Simulation summary

Compound  Symmetry  Case  Functional  Orientationally averaged effective hole mass (harmonic average) [mₑ]
YScGa2N4  Cm  on the lattice of YScAl2N4  LDA  0.585